Calculations on KNa2AuSe2 (Pnnm, no. 58) with DFT-PBEsol yield a Debye temperature from elastic constants of 165.0 K.
With WC, we obtain for LaGaAl (P-6m2, no. 187) a Debye temperature from elastic constants of 345.4 K.
Calculations on Sr2CdPAs (P2_1/m, no. 11) with MACE-MPA-0 (machine-learned potential) yield a Debye temperature from elastic constants of 210.6 K.
With DFT-HSE06, we obtain for HfTaB4 (Pmmm, no. 47) a Debye temperature from elastic constants of 700.6 K.